First-principles data

We ran HSE06 on r2SCAN geometries on an O atom (bonded to 2 Ga and 1 Zn; 3.70 Å from the defect) at interstitial H (charge +1; as a hydroxyl; nearest metals Ga at 2.4 Å, In at 2.6 Å, Zn at 2.7 Å, Zn at 2.7 Å and Ga at 2.9 Å) in amorphous InGaZnO4 (cooled at 3 K/ps) (remark: such values missed their lab check; a learned potential made the glass) and found that its ¹⁷O quadrupolar coupling constant C_Q is 6.18 MHz.
When the gas-phase dissociation CH2FCHF2⁻ (in loosely held pieces) → CHF2CHF⁻ (as loosely held pieces) + H (parent molecule: 1,1,2-trifluoroethane) is calculated with ωB97M-V//ωB97X-D3(BJ) (remark: not checked against measurements; the ion is at best metastable), the dissociation energy at 0 K is 1.93 eV.
When aqueous-phase scission of the germanium–silicon bond in Ge(SiH$_3$)(OH)$_2$-SiH$_3$ (a molecular model for SiGe) by the HF$_2$⁻ ion (1 further explicit water, etchant at 1 mol/L, associative path) is calculated with PBE0-D3(BJ)/SMD//B3LYP-D4 (remark: this method missed its lab check; the change with temperature is unreliable; rough, as its top isn't a saddle; with so few waters the separated reactants lie too high, so the etchant seems too reactive; ωB97M-V's barriers for Ge and SiGe are far above those from measured etch rates), the decadic logarithm of the Eyring–Polanyi rate per bond in s⁻¹ at 80 °C with etchant at 1 mol dm⁻³ is -8.1.
We ran transition-state theory on rev-vdW-DF2//r2SCAN+rVV10 on the reaction SiMe3(NMe2) → SiMe3* + NMe2* (SiMe3(NMe2) = (dimethylamino)trimethylsilane) on clean Ir(111) surface (1.02 nm² cell, gas at 10 Pa) (remark: this method missed its lab check on sticking probabilities; a structure isn't fully relaxed; the product can fall back, so it assumes a further step that takes 1 s; with estimated vibrations) and found that its common logarithm of the net per-site reaction rate in s⁻¹ at 150 °C, competition from other reactions ignored is -2.6, its common logarithm of the net per-site reaction rate in s⁻¹ at 250 °C, competition from other reactions ignored is -3.0, its common logarithm of the net per-site reaction rate in s⁻¹ at 350 °C, competition from other reactions ignored is -4.8 and its common logarithm of the net per-site reaction rate in s⁻¹ at 450 °C, competition from other reactions ignored is -6.4.
When the $\mathrm{V_{O}}$–$\mathrm{Mg_{Al}}$ pair in sapphire (aluminum(III) oxide) (charge -1) is calculated with r2SCAN (remark: the vacancy's electrons may be shared out unevenly), the Bader partial charge q on one oxygen atom lying 3.4 Å from the defect center is -1.70 e.
When the reaction 1/2 Br2(g) → Br(surface) on initially bare Al(110), after adsorbing 13.3 Br per nm² (0.90 nm² cell) is calculated with r2SCAN+rVV10 (remark: this method missed its lab check; a rebuilt layer, which a real surface needn't reach), the mean differential reaction energy over the range from zero to this coverage is -1.99 eV and the average reaction energy from 8.9 per nm² to this coverage is -1.84 eV.
We ran HSE06 on In_BV_N centre in freestanding single-layer hexagonal BN (remark: depends on the cell's size; not checked against measurements) and found that its binding energy of the complex for neutral defects (> 0 is attractive) is 5.08 eV.
We ran r2SCAN+rVV10 on bare Cu(111) following iodine adsorption, 6.1 × 10¹⁴ cm⁻² I added (0.66 nm² cell) (remark: from a provisional projection) and found that its mean ICOHP of the intact Cu–Cu back bonds before modification, for surface Cu bonded to 1 I of the added atoms is -0.86 eV and its back-bond strength as mean ICOHP after modification, intact Cu–Cu bonds of surface Cu bonded to 1 added I is -0.84 eV.
We ran PBEsol on wurtzite AlN with germanium substituted on 6.25% of cation sites and a compensating cation-vacancy concentration of 2.08% of cation sites (stress-free, one quasi-random Al44Ge3N48 cell, uniform polarization reversal through the layered hexagonal structure) (remark: the same calculation in r2SCAN+rVV10 missed its lab check; real films switch at far lower fields) and found that its intrinsic coercive field from the maximum slope of the switching path, forward is 26.9 MV/cm and its intrinsic coercive field for backward switching, from the steepest slope of the energy path is 26.8 MV/cm.
When an O atom (bonded to 3 In; 2.85 Å from the defect) at an O vacancy holding one H (charge -1; as H on metal; the missing O was bonded to 3 In; nearest metals In at 1.8 Å, In at 1.9 Å, In at 2.1 Å, Ga at 3.5 Å and In at 3.7 Å) in amorphous phase of In-Ga-Zn-O with 3:1:1 cation stoichiometry is calculated with r2SCAN (remark: such values missed their lab check; a learned potential made the glass; it may ionize in a larger cell; metals trap two of the electrons, and in HSE06 such forms are almost never as stable as charge +1), the ¹⁷O quadrupolar coupling constant C_Q is 4.99 MHz and the EFG asymmetry parameter η is 0.60.
When gaseous InH2Cl⁻ (doublet, anion of: chlorodihydridoindium) is calculated with ωB97X-D3(BJ), the charge on the In atom from Hirshfeld population analysis (HPA) is -0.07 e, the Hirshfeld partial charge on each hydrogen atom is -0.22 e, the charge on the Cl atom from Hirshfeld population analysis (HPA) is -0.49 e, the Hirshfeld spin population on the In atom is 0.78, the Hirshfeld spin density on each hydrogen atom is 0.08 and the Hirshfeld spin population on the Cl atom is 0.06.
When the etch step (*O)Si(CH3)3 + HF(g) + NH3(g) → *OH + NH3(g) + SiF(CH3)3(g) (HF breaking the last Si-O back bond, with NH3 as the proton's relay) on α-cristobalite SiO2(101) with 4.9 single silanols per nm² (1.63 nm² cell) is calculated with r2SCAN+rVV10 (remark: other bonds change too), the d(O–H) of the new bond in the product is 0.96 Å.
We ran LAK on r2SCAN geometries on an In atom (bonded to 6 O at 2.10 to 2.44 Å) in amorphous phase of In-Ga-Zn-O with 5:1:3 cation stoichiometry (defect-free, quenched sample 2) (remark: such values missed their lab check, which had only other elements; a learned potential made the glass) and found that its ¹¹⁵In quadrupolar coupling constant C_Q is 110 MHz.
We ran r2SCAN+rVV10 on Y-doped wurtzite Al$_{0.75}$Sc$_{0.25}$N with Y on 4.17% of cation sites (stress-free, one quasi-random Al34Sc12Y2N48 cell) (remark: not checked against measurements) and found that its unit-cell parameter a is 3.249 Å and its unit-cell edge c is 5.025 Å.
We ran RPBE//rev-vdW-DF2 on adsorbed MoH on Mo(321) (remark: the same calculation in rev-vdW-DF2 missed its lab check) and found that its formation energy referenced to solid molybdenum and H$_2$ gas is -0.08 eV.
When a free-standing (101) film of 8 cation layers cut from polar orthorhombic (Pca21) HfO2 (polar axis c, with 3 H2O taken up on each face and 1 × (H⁺ taken off on the positive face and H⁺ added on the negative face) per 36 Å² cell) is calculated with r2SCAN+rVV10 (remark: not checked against measurements), the effective co-ordination number of cation layer 7, counting inwards from the face with positive bound polarisation charge is 6.9 and the effective co-ordination number of cation layer 8, counting inwards from the face with positive bound polarisation charge is 6.2.
When the N-loss channel forming CCl⁻ in DEA to gaseous ClCN (parent molecule: cyanogen chloride) is calculated with PBE0-D3(BJ)//ωB97X-D3(BJ) (remark: not checked against measurements), the minimum energy thermochemically required for the reaction at 0 K is 6.61 eV.
We ran r2SCAN+rVV10//rev-vdW-DF2 on NO* on the N-terminated ε-TaN(10-11) surface (remark: the same calculation in rev-vdW-DF2 missed its lab check) and found that its adsorbate binding energy (negative = attractive) is -4.65 eV and its formation energy taking NH$_3$(g), H$_2$O(g) and H$_2$(g) as reference states is -0.19 eV.
When antipolar orthorhombic (Pbca) ZrO2 with Y on 3.12% of the cation sites and F on 1.56% of the anion sites (stress-free, one quasi-random Zr31YO63F cell) is calculated with HSE06 on r2SCAN+rVV10 geometries (remark: not checked against measurements), the highest occupied electronic level measured from that of the polar Pca2_1 structure, with energies lined up at the anions is -0.12 eV and the conduction band minimum relative to that of the polar Pca21 phase (aligned at the anions) is -0.18 eV.
When an O atom (neighbours Zn at 1.93 Å (which has 4 O), In at 2.09 Å (5 O), In at 2.14 Å (6 O); 2.01 Å from the defect) at an O vacancy (charge +2; the missing O was bonded to 2 In and 2 Zn; nearest metals Zn at 1.8 Å, In at 2.3 Å, Zn at 2.9 Å, In at 2.9 Å and Zn at 3.2 Å) in amorphous phase of In-Ga-Zn-O with 2:1:2 cation stoichiometry is calculated with r2SCAN ΔSCF (remark: not checked against measurements; a learned potential made the glass; without the cell's charged background, about 0.2 eV higher per unit of positive charge), the oxygen 1s core-level binding energy minus its mean value in the film without defects is -0.34 eV.
When an O atom (bonded to 2 In and 1 Ga; 3.40 Å from the defect) at an O vacancy (charge 0; the missing O was bonded to 4 In; nearest metals In at 1.9 Å, In at 2.1 Å, In at 2.2 Å, Ga at 3.3 Å and In at 3.6 Å) in a-InGaO (In:Ga = 1:2) is calculated with HSE06 on r2SCAN geometries (remark: such values missed their lab check; a learned potential made the glass), the ¹⁷O quadrupolar coupling constant C_Q is 3.84 MHz.
When gaseous ReO (name: rhenium monoxide) is calculated with PBE0-D3(BJ)//ωB97X-D3(BJ) (remark: the doublet is spin-contaminated, so the true gap may differ much; a ground state's spin is unsure; lacks the spin-orbit correction), the change in electronic energy from quartet to doublet is 0.08 eV.
We ran r2SCAN on Ge dangling bond back-bonded to two Ge and one O near the GeO$_2$/Ge(001) interface (0.9 Å into the Ge from interface 1, total charge 0, reaction: Ge• + H2O → Ge-OH + H) (remark: one path at one site in one model; the released atom ends up bonded, not free; an end point may not be fully relaxed; more than one step, with one saddle converged; the path dips below its start; the path dips below its end; only H's modes are counted; not checked against measurements) and found that its ΔE$_{ZPE}$‡ (forward, H) is -0.234 eV, its ZPE correction to E$_a$,fwd with D in place of H is -0.166 eV, its ΔZPE‡_rev (H) is -0.090 eV, its zero-point contribution to the barrier of the back reaction with deuterium is -0.064 eV, its ZPE correction to ΔE$_{rxn}$ with ordinary hydrogen (protium) is -0.144 eV and its ZPE correction to the reaction energy (D) is -0.102 eV.
When aqueous-phase scission of the silicon–tin bond in Si(OH)$_3$-SnH$_3$ (a molecular model for SiGeSn) by the OH⁻ ion (3 further explicit waters, etchant at 1 mol/L, associative path) is calculated with B3LYP-D4/C-PCM (remark: this method missed its lab check), the ΔG(lower → upper point) at T = 25 °C using the barrier-determining pair from ωB97M-V is 63.5 kJ mol⁻¹.
When the gas-phase abstraction Ir(EtCp)(chd) + OH → Ir(cyclo[C(CH2CH2)CHCHCHCH])(chd) + H2O (chd: 1,3-cyclohexadiene) is calculated with r2SCAN-D4//ωB97X-D3(BJ) (remark: the same calculation in ωB97M-V missed its lab check on transition metals' reaction enthalpies), the Δ$_r$H(298 K) is -76.6 kJ mol⁻¹.
When Mo(N(CH3)2)2(NH3) adsorbed on Mo/N-terminated β-Mo2N(001) is calculated with RPBE//rev-vdW-DF2 (remark: the same calculation in rev-vdW-DF2 missed its lab check), the ΔE$_f$ [Mo(s), CH$_4$(g), NH$_3$(g), H$_2$(g) reference] is 4.20 eV.
When O_i defect in amorphous In-Ga oxide, cation ratio In:Ga = 3:1 (at a site where it rests at charge 0 as a peroxide ion, with O bonded to In at 2.23 Å, In at 2.24 Å, and O bonded to In at 2.07 Å, In at 2.17 Å) is calculated with HSE06 (relaxed in HSE06) (remark: a learned potential made the glass; not checked against measurements, and a related check on crystals missed; the RPA puts such levels lower in energy; one site in one model), the trap depth E$_c$ − E$_t$ (0/-2) is 0.70 eV.
When the gas-phase dissociative electron attachment e⁻ + Ta(vinyl)Cl4 → TaCl4 + C2H3⁻ is calculated with B2GP-PLYP-D3(BJ)//ωB97X-D3(BJ) (remark: not checked against measurements), the minimum energy thermochemically required for the reaction at 0 K is 2.27 eV.
We ran ωB97M-V//ωB97X-D3(BJ) on gaseous RuO(NH2NH)F3 and found that its relative energy of the triplet state (singlet taken as zero) is 3.5 kJ mol⁻¹.
We ran B2GP-PLYP-D3(BJ)//ωB97X-D3(BJ) on the gas-phase dissociative ionization e⁻ + W(CO)5(CNMe) → W(CO)5⁺ + CNMe + 2 e⁻ (CNMe: methyl isocyanide) (remark: not checked against measurements) and found that its minimum energy thermochemically required for the reaction at 0 K is 10.72 eV.
When O solute at the (11-23)[1-100] STGB in hcp Ru (interstitial, 1.21 solute atoms per nm²) is calculated with LAK + Landauer transport (remark: the same calculation in r2SCAN missed its lab check on pure metals' clean boundaries; may not be converged), the additional specific resistance due to the solute is -0.034 fΩ m², the AR is 0.623 fΩ m², the mean reflection coefficient for electrons is 52.1 % and the conductance per area from the Landauer formula is 0.8373 ×10¹⁵ S/m².
We ran r2SCAN+rVV10 on the NbOI$_2$-type NbOBr$_2$ monolayer (at +4% strain along the metal-oxygen chain axis with the other axis held, relaxed from a polar start) (remark: not checked against measurements) and found that its valence band maximum relative to the vacuum above (at X) is -5.932 eV and its conduction band minimum at Y relative to the top vacuum level is -4.510 eV.